Calculations on the (001) CrFe2Pd8 surface [No. 12] (11.6 Å thick) with PET-OMat-S (machine-learned potential) (remark: not the ground state) yield a surface energy of 1.77 J/m². Calculations on the point defect Sn_Sb in NaMgSb [No. 129] (1/16 substitution) with r2SCAN+SOC (remark: doubtful: it includes the strain energy of another functional's geometry) yield a substitution energy of 1.66 eV. Calculations on the (101) Fe2Si surface [No. 123] (10.5 Å thick) with SevenNet-0 (machine-learned potential) yield a surface energy of 2.00 J/m². Calculations on the point defect Cu_Ni⁰ in NiCuIn3 [No. 156] (30-atom supercell, referenced to the pure elements) with HSE06 (remark: doubtful: it includes the strain energy of another functional's geometry) yield a formation energy of 0.75 eV. With PBEsol, we obtain for a neutral Sn vacancy (next to 6 Ca and 3 Sr) in SrCaSn [P31m] (27-atom cell, from the pure elements) (remark: doubtful) a formation energy of 3.28 eV. Calculations on the (010) CuPS surface [No. 62] (3.5 Å thick) with HSE06 yield a computed smallest direct gap of 1.961 eV. With PBEsol, we obtain for the (010) Ag2GeSSe2 surface [No. 36] (7.1 Å thick) a surface energy of 0.18 J/m². Calculations on MoNiB2 [P21/m] with r2SCAN yield a volume of 9.2 Å³ per atom. With r2SCAN+rVV10, we obtain for BaNi2SnSb [No. 129] (remark: doubtful) a density of states within about 0.2 eV of the Fermi level of 0.572 states/eV per atom. With N12, we obtain for Co2NiCuAl4 [No. 123] a density of states within about 0.4 eV of the Fermi level of 0.543 states/eV per atom, a spin polarisation near the Fermi level of -3.23 % and a largest spin moment on one atom of 0.229 μB. With PET-OMat-S (machine-learned potential), we obtain for Cu4Hg2SnGeS8 [No. 38] a transverse speed of sound in a polycrystal of 2.100 km/s and an elastic Debye temperature of 253.7 K. With PBEsol, we obtain for Sr3Au4Cu2 [No. 12] an elastic Debye temperature of 179.7 K. With HISS, we obtain for the (001) MgRh2Si surface [No. 63] (10.5 Å thick) a density of states within about 0.2 eV of the Fermi level of 0.306 states/eV per atom. With r2SCAN, we obtain for Nb2WSi6 [No. 21] a lattice constant a of 4.720 Å, a lattice constant b of 8.247 Å and a lattice constant c of 6.531 Å. Calculations on the (0001) surface of V2Mo2Al3 [R-3m] (6.1 Å film) with PBEsol+SOC yield a density of states within about 0.2 eV of the Fermi level of 0.968 states/eV per atom. Calculations on TiNb3CN3 [No. 221] with HISS yield a density of states within about 0.4 eV of the Fermi level of 0.362 states/eV per atom. Calculations on the point defect v_Mo⁰ in ZrV4Mo [No. 216] (supercell size: 24 atoms) with vdW-DF3-opt2 yield a density of states within about 0.4 eV of the Fermi level of 1.361 states/eV per atom. Calculations on the (110) Sc6As2S surface [No. 12] (7.0 Å thick) with PBEsol yield a surface energy of 1.54 J/m². Calculations on Mg2TeSe [No. 123] with PBEsol yield a volume of 23.1 Å³ per atom. Calculations on AgIn3Sb2Te2 [No. 115] with SCAN+rVV10 yield a computed gap between filled and empty levels of 0.000 eV. With HSE06, we obtain for Mg3Zn3S2Te4 [Cm] a computed widest gap near the Fermi level of 2.213 eV and a computed gap between filled and empty levels of 2.213 eV. With PET-OMat-S (machine-learned potential), we obtain for CsFeGaF6 [No. 149] a bulk modulus of 32 GPa. With BEEF-vdW, we obtain for the (110) Cu2STe surface [No. 122] (3.9 Å thick) a density of states within about 0.2 eV of the Fermi level of 1.143 states/eV per atom. Calculations on Cr3Si-type Ti3Pt with BLYP yield a density of states within about 0.4 eV of the Fermi level of 1.280 states/eV per atom. Calculations on GeSSe [No. 14] with PET-MAD-S 1.6+D3(BJ) (machine-learned potential) yield a shear modulus (Hill average) of 9.06 GPa, a Young's modulus (Hill average) of 22.86 GPa and a Poisson's ratio (Hill average) of 0.262. With PBEsol, we obtain for the point defect Ru_Zr in rocksalt ZrN (6.25% Ru-doped) a density of states within about 0.4 eV of the Fermi level of 0.376 states/eV per atom. With rev-vdW-DF2, we obtain for a sheet of WReS4 [No. 8] (1-layer slab) a cleavage energy of 0.41 J/m². With PBEsol, we obtain for the point defect Al_Ga (next to 8 Ga and 4 Hf) in HfZrGa6 [No. 123] (1/24 substitution) a substitution energy of 0.02 eV. With r2SCAN, we obtain for the (001) HfPd4Au4 surface [No. 139] (7.8 Å thick) a mean distance to the nearest neighbour of 2.703 Å, a distance between the film's outermost nuclei of 5.860 Å and a shortest distance between two atoms of 2.589 Å. Calculations on the point defect Bi_P in CuPN2 [No. 122] (1/8 substitution) with PBEsol yield a substitution energy of 5.63 eV. Calculations on the (10-11) Ac2S2Te surface [No. 164] (11.1 Å thick) with r2SCAN yield a computed band gap of 1.53 eV. Calculations on the (110) surface of Ag2PbBr4 [C2/m] (12.7 Å film) with HISS (remark: doubtful: it includes the strain energy of another functional's geometry) yield a surface energy of 0.18 J/m².